HSE06 predicts that O substituting for N (site 2 of 3) in Ti8Al2C3N3 in P3m1 (16.7% O) has a DOS near E_F (about ±0.4 eV) of 0.302 states/eV per atom.
TM predicts that neutral oxygen in an interstitial position in IrAg2CuAl4 in P3m1, no. 156 (32-atom supercell) has a DOS near E_F (about ±0.4 eV) of 0.277 states/eV per atom.
rev-vdW-DF2 predicts that tantalum on the titanium site in ε-dititanium nitride in P42/mnm, no. 136 (sublattice concentration 1/16) has a DOS near E_F (about ±0.4 eV) of 0.504 states/eV per atom.
r2SCAN+rVV10+SOC gives bromine on the sulfur site (6-fold site) in Nb3S4 in P63/m, no. 176 (Br doping level: 4.17%) a DOS near E_F (about ±0.4 eV) of 0.406 states/eV per atom.
r2SCAN+SOC predicts that Ca2Ir3PtSi4 in C222 has a DOS near E_F (about ±0.4 eV) of 0.428 states/eV per atom.
LDA gives TaAl in I41/amd, no. 141 a DOS near E_F (about ±0.4 eV) of 0.602 states/eV per atom.
rev-vdW-DF2 gives a neutral Se-on-S antisite (site 7 of 7) in TaSn3S7Se in P3m1 (36-atom cell) a DOS near E_F (about ±0.4 eV) of 0.204 states/eV per atom.
HSE06 gives 1T-hafnium ditelluride a DOS near E_F (about ±0.4 eV) of 0.126 states/eV per atom.
PBEsol predicts that Zr3As2 in Pnma, no. 62 has a DOS near E_F (about ±0.4 eV) of 0.543 states/eV per atom.
PBEsol predicts that Zr4NbC5 in I4/mmm has a DOS near E_F (about ±0.4 eV) of 0.227 states/eV per atom.
LDA predicts that Hf4FeZn in P4/mmm, no. 123 has a DOS near E_F (about ±0.4 eV) of 0.847 states/eV per atom.
HISS predicts that CsCl-type VRu has a DOS near E_F (about ±0.4 eV) of 1.065 states/eV per atom.
LDA gives NbW in P4/nmm a DOS near E_F (about ±0.4 eV) of 0.673 states/eV per atom.
LDA predicts that Sb substituting for Cu in Cu3Sn in P63/mmc (1 in 18) has a DOS near E_F (about ±0.4 eV) of 0.286 states/eV per atom.
HSE12s gives SnPtS2Te2 in P3m1, no. 156 a DOS near E_F (about ±0.4 eV) of 0.181 states/eV per atom.
HLE17 predicts that a neutral palladium vacancy (site 1 of 2) in PtPd2Te3Se3 in P3m1, no. 156 (36-atom supercell) has a DOS near E_F (about ±0.4 eV) of 0.483 states/eV per atom.
HSE06 gives N substituting for C (site 3 of 8) in Ta3Si5C8 in P3m1 (3.12% N) a DOS near E_F (about ±0.4 eV) of 0.214 states/eV per atom.
r2SCAN gives substitutional lanthanum in bcc tungsten (La doping level: 6.25%) a DOS near E_F (about ±0.4 eV) of 0.496 states/eV per atom.
r2SCAN gives Au3Cu12Zn10Ag2 in C2 (far pair) (remark: doubtful) a DOS near E_F (about ±0.4 eV) of 0.296 states/eV per atom and a defect pairing energy (negative when pairing is favourable) of -0.062 eV.
r2SCAN predicts that a neutral copper vacancy in ordered W0.5Mo1.5CuAl5 in Cmmm, no. 65 (32-atom supercell) has a DOS near E_F (about ±0.4 eV) of 0.151 states/eV per atom.
HISS gives palladium on the nickel site (site 1 of 4) in Fe4CoNi11 in P4/mmm, no. 123 (Pd doping level: 9.09%) (remark: doubtful: the cell isn't fully relaxed) a DOS near E_F (about ±0.4 eV) of 0.263 states/eV per atom, a spin polarization near the Fermi level of -33.35 %, a total spin moment per cell of 23.28 μB and a largest local magnetic moment (spin contribution) of 3.534 μB.
PBEsol predicts that a neutral P-on-Se antisite (site 1 of 2) in Y8PSe4S3 in R-3m (32-atom cell) has a DOS near E_F (about ±0.4 eV) of 0.379 states/eV per atom.
r2SCAN gives Hf6CO2 in P-31m, no. 162 a DOS near E_F (about ±0.4 eV) of 0.639 states/eV per atom, a Hill shear modulus of 84.69 GPa, an E_VRH of 219.6 GPa, an elastic stiffness constant C11 of 304.0 GPa, an elastic stiffness constant C12 of 121.0 GPa and an elastic stiffness constant C13 of 113.2 GPa.
r2SCAN+SOC gives lutetium on the lanthanum site in LaCo4B4 in P42/n, no. 86 (sublattice concentration 1/4) a DOS near E_F (about ±0.4 eV) of 0.488 states/eV per atom.
r2SCAN+rVV10+SOC gives tantalum on the indium site (6-fold site) in In3Se4 in R-3m, no. 166 (Ta doping level: 16.7%) a DOS near E_F (about ±0.4 eV) of 0.397 states/eV per atom.
r2SCAN gives a neutral palladium vacancy (site 2 of 2) in Mg4Pd3Au in R-3m, no. 166 (32-atom supercell) a DOS near E_F (about ±0.4 eV) of 0.341 states/eV per atom.
HSE06 predicts that iron on the chromium site in Ta3CrC4 in P4/mmm, no. 123 (sublattice concentration 1/4) has a DOS near E_F (about ±0.4 eV) of 0.244 states/eV per atom, a spin polarization near the Fermi level of 17.85 %, a total spin moment per cell of 10.76 μB and a largest local magnetic moment (spin contribution) of 2.975 μB.
r2SCAN+SOC predicts that CoAuIn3 in P3m1 has a DOS near E_F (about ±0.4 eV) of 0.380 states/eV per atom.
r2SCAN predicts that mercury on the cadmium site in BaPt2Cd4 in P42/mnm, no. 136 (sublattice concentration 1/16) has a DOS near E_F (about ±0.4 eV) of 0.349 states/eV per atom.
HSE06 predicts that Ti3Ag3S8 in R-3m, no. 166 has a DOS near E_F (about ±0.4 eV) of 0.243 states/eV per atom.
WC predicts that Co4Fe3Ni in P-6m2, no. 187 has a DOS near E_F (about ±0.4 eV) of 1.317 states/eV per atom, a spin polarization near the Fermi level of -35.49 % and a largest local magnetic moment (spin contribution) of 2.383 μB.
r2SCAN predicts that Hf2NbMn8Al in P3m1 has a DOS near E_F (about ±0.4 eV) of 0.852 states/eV per atom, a spin polarization near the Fermi level of 16.09 % and a largest local magnetic moment (spin contribution) of 2.457 μB.